DFT results

Q: What does DFT (r2SCAN) give for a struck Si lattice atom in disilicon dinitride oxide (Si₂N₂O) (sinoite structure, axes c < b < a, bonded to 3 N and 1 O, 200-atom cell at 0 K, kicked about 3° off [010], 31° from pointing at a bonded neighbour, on a line that passes 0.9 Å from the N atom 1.5 Å ahead, one trajectory after a recoil of 51.4 eV) (remark: not checked against measurements)?
A: The stored energy E_stored of the displacement damage after structural relaxation is 14.33 eV.

Q: What does PBEsol on r2SCAN geometries give for a struck Sb lattice atom in antimony telluride (Sb₂Te₃) (tetradymite structure, bonded to 6 Te, 140-atom cell at 0 K, at r2SCAN+rVV10's lattice, kicked about 3° off the line of one of its bonds, towards that neighbour, 3° from pointing at a bonded neighbour, 54° from the c axis, on a line that passes 0.1 Å from the Te atom 3.0 Å ahead, one trajectory after a recoil of 14.3 eV) (remark: not checked against measurements)?
A: The stored energy E_stored of the displacement damage after structural relaxation is 2.81 eV.

Q: What does RPBE on r2SCAN geometries give for a recoiling N atom in BN (space group F-43m) (bonded to 4 B, 184-atom cell at 0 K, kicked about 3° off [111], 68° from pointing at a bonded neighbour, on a line that passes 0.2 Å from the B atom 4.7 Å ahead, one trajectory after a recoil of 32.6 eV) (remark: not checked against measurements)?
A: The stored energy E_stored of the displacement damage after structural relaxation is 14.33 eV.

Task: estimate the DFT (r2SCAN) result for a struck F lattice atom in aluminum fluoride (AlF₃) (α-AlF3 structure, bonded to 2 Al, 176-atom cell at 0 K, kicked about 3° off the line of one of its bonds, away from that neighbour, 29° from pointing at a bonded neighbour, 57° from the c axis, on a line that passes 0.8 Å from the F atom 5.0 Å ahead, one trajectory after a recoil of 39.1 eV) (remark: not checked against measurements).
Answer: stored energy E_stored of the displacement damage after structural relaxation 5.36 eV